DFT results

With DFT (r2SCAN), we obtain for cubic diamond (C) (under biaxial strain of +3% in the (110) plane, other dimensions fixed) a strain-induced change in total energy of 37.58 meV per atom and an average in-plane stress (tensile positive) of 33.60 GPa.

With PET-OMat-S (machine-learned potential), we obtain for HfZrNbN3 (space group P3m1) (+2.4% equibiaxial strain in (0001)) a strain-induced change in total energy of 14.97 meV per atom and an average in-plane stress (tensile positive) of 8.791 GPa.

With DFT-PBEsol, we obtain for AgIn (space group P-6m2) (+3% equibiaxial strain in (0001)) (remark: doubtful) a strain-induced change in total energy of 10.76 meV per atom.

With rev-vdW-DF2, we obtain for SnMoSe4 (space group P-6m2) (-3% equibiaxial strain in (0001)) (remark: doubtful) a strain-induced change in total energy of 13.65 meV per atom.

With optB88-vdW, we obtain for SnGeSeTe (space group Pmn21) (+1% uniaxial strain along [001]) a strain-induced change in total energy of 0.156 meV per atom and an applied uniaxial stress (σ > 0 for tension) of 0.154 GPa.

With rigid-ion Morse (force field), we obtain for Ba2ZrSnO6 (space group P4/mmm) (under uniaxial strain of -3% in the [001] direction) a strain-induced change in total energy of 12.60 meV per atom and an applied uniaxial stress (σ > 0 for tension) of -9.756 GPa.

With DFT (r2SCAN), we obtain for theta-Al2O3 (under uniaxial strain of +1% in the [010] direction) a strain-induced change in total energy of 1.025 meV per atom and an applied uniaxial stress (σ > 0 for tension) of 3.536 GPa.

With DFT-PBEsol, we obtain for In2AlAs3 (space group Pm) (+2.4% [100] uniaxial strain, lateral dimensions fixed) a strain-induced change in total energy of 4.846 meV per atom and an applied uniaxial stress (σ > 0 for tension) of 2.436 GPa.

With DFT-PBE, we obtain for Sn3SeTe2 (space group P-3m1) (-1.5% equibiaxial strain in (0001)) a strain-induced change in total energy of 3.317 meV per atom and an average in-plane stress (tensile positive) of -1.143 GPa.

With PET-MAD-S 1.6 (machine-learned potential), we obtain for ScInYGaN4 (space group P2/m) (under uniaxial strain of -0.8% in the [100] direction) a strain-induced change in total energy of 0.694 meV per atom and an applied uniaxial stress (σ > 0 for tension) of -2.271 GPa.

With DFT-PBEsol, we obtain for Sn2HfGeSi2N8 (space group Cm) (under uniaxial strain of -0.8% in the [001] direction) a strain-induced change in total energy of 0.777 meV per atom and an applied uniaxial stress (σ > 0 for tension) of -2.770 GPa.

Calculations on PbZrO3 (space group P4mm) (under biaxial strain of +3.6% in the (100) plane, other dimensions fixed) with DFT-PBEsol yield a strain-induced change in total energy of 28.59 meV per atom and an average in-plane stress (tensile positive) of 7.942 GPa.

Calculations on TiSiGe (space group C2/m) (+2.4% biaxial strain in the (001) plane, other dimensions held) with PET-OMat-S (machine-learned potential) yield a strain-induced change in total energy of 12.40 meV per atom and an average in-plane stress (tensile positive) of 5.133 GPa.

Calculations on Fe6Co2PtNi3 (space group Pm) (-1.2% equibiaxial strain in (001)) with SevenNet-0 (machine-learned potential) yield a strain-induced change in total energy of 1.717 meV per atom and an average in-plane stress (tensile positive) of -1.979 GPa.

Calculations on a 2D slab of HfSnSe4 (+2% uniaxial strain along the shortest lattice vector, other dimensions fixed) with DFT-PBE (remark: doubtful) yield a strain-induced change in total energy of 3.172 meV per atom.

Calculations on a 2D slab of In2Ga2SSe3 (ε_biax = +0.75% in plane) with DFT-PBEsol yield a strain-induced change in total energy of 0.747 meV per atom and an average in-plane stress σ2D (+ tensile, − compressive) of 0.584 N/m.

Calculations on ordered In0.5Ga0.5N (space group R3m) (under uniaxial strain of -1% in the [0001] direction) with DFT-PBEsol yield a strain-induced change in total energy of 1.203 meV per atom and an applied uniaxial stress (σ > 0 for tension) of -2.756 GPa.

With DFT-PBE, we obtain for La2O2Te (space group I4/mmm) (under biaxial strain of +2% in the (001) plane, other dimensions fixed) a strain-induced change in total energy of 9.433 meV per atom and an average in-plane stress (tensile positive) of 3.345 GPa.

Calculations on PtGe3Se3Te (space group P4/mmm) (under uniaxial strain of -2% in the [110] direction) with DFT-PBEsol yield a strain-induced change in total energy of 1.965 meV per atom and an applied uniaxial stress (σ > 0 for tension) of -1.387 GPa.

With SevenNet-l3i5 (machine-learned potential), we obtain for MnFe5Co (space group Cm) (+1% equibiaxial strain in (100)) a strain-induced change in total energy of 2.472 meV per atom and an average in-plane stress (tensile positive) of 3.428 GPa.

Calculations on Al3AsSb2 (space group Imm2) (under biaxial strain of +2.4% in the (001) plane, other dimensions fixed) with DFT (LDA) yield a strain-induced change in total energy of 12.21 meV per atom and an average in-plane stress (tensile positive) of 2.983 GPa.

With DFT (LDA), we obtain for ordered Mo0.5W0.5O3 (space group P4/mmm) (+1% equibiaxial strain in (001)) a strain-induced change in total energy of 5.786 meV per atom and an average in-plane stress (tensile positive) of 6.679 GPa.

Calculations on LiAg7 (space group Fm-3m) ([001]–[110] shear strain: +3%) with DFT-PBEsol yield a strain-induced change in total energy of 2.785 meV per atom and a shear stress τ of 1.764 GPa.

With DFT-PBE, we obtain for PbTiO3 (space group R3m) (under uniaxial strain of -2% in the [0001] direction) a strain-induced change in total energy of 2.654 meV per atom and an applied uniaxial stress (σ > 0 for tension) of -3.210 GPa.

Calculations on AlIn5As6 (space group Cm) (under uniaxial strain of -1% in the [010] direction) with DFT-PBEsol yield a strain-induced change in total energy of 0.648 meV per atom and an applied uniaxial stress (σ > 0 for tension) of -0.726 GPa.

With PET-OMat-S (machine-learned potential), we obtain for Co3GeSnS2 (space group R-3m) (-1.5% equibiaxial strain in (0001)) a strain-induced change in total energy of 4.043 meV per atom and an average in-plane stress (tensile positive) of -3.028 GPa.

With DFT-PBE, we obtain for RbO4Cl (space group F-43m) (+2.4% biaxial strain in the (001) plane, other dimensions held) a strain-induced change in total energy of 1.226 meV per atom and an average in-plane stress (tensile positive) of 0.536 GPa.

Calculations on LaCeO3 (space group P3m1) (+1.6% equibiaxial strain in (0001)) with CHGNet 0.3.0 (machine-learned potential) yield a strain-induced change in total energy of 4.159 meV per atom and an average in-plane stress (tensile positive) of 2.570 GPa.

Calculations on ordered Sn0.25Si0.25Ge0.5 (space group P3m1) (under biaxial strain of +1.6% in the (0001) plane, other dimensions fixed) with DFT-PBE yield a strain-induced change in total energy of 5.313 meV per atom and an average in-plane stress (tensile positive) of 2.055 GPa.

With non-SCC DFTB (tight binding), we obtain for beta-quartz SiO2 (under uniaxial strain of +1% in the [1-100] direction) a strain-induced change in total energy of 0.503 meV per atom and an applied uniaxial stress (σ > 0 for tension) of 1.255 GPa.

With MACE-MPA-0 (machine-learned potential), we obtain for GdFe4Al8 (space group I4/mmm) (-0.8% biaxial strain in the (001) plane) a strain-induced change in total energy of 1.541 meV per atom and an average in-plane stress (tensile positive) of -2.135 GPa.

Calculations on Sr3HfTi2O9 (space group P4/mmm) (+0.5% equibiaxial strain in (100)) with SevenNet-0 (machine-learned potential) yield a strain-induced change in total energy of 0.692 meV per atom and an average in-plane stress (tensile positive) of 1.699 GPa.